DFT results

Calculations on the (11-20) surface of CuSCN in P63mc (ending in CuSCN over CuSCN, from the bulk band edges) with r²SCAN yield an electron affinity of 2.72 eV.

Calculations on Tl3SbS4(0 0 1) in P-1, triclinic (terminated by Tl over S, from the bulk band edges) with HSE yield an electron affinity of 3.29 eV.

With r²SCAN, we obtain for NaMn(CN)3(11-20) in R-3, rhombohedral (terminated by N (out of CN2) over C, N, CN (out of CN2), C, Na2Mn2, C and CN2, from the bulk band edges) an electron affinity of 5.31 eV.

With HSE, we obtain for Cu2Mg7O9(0 2 3) in P-1, triclinic (terminated by Cu2Mg7O9 over Cu2Mg7O9, from the bulk band edges) an electron affinity of 1.81 eV.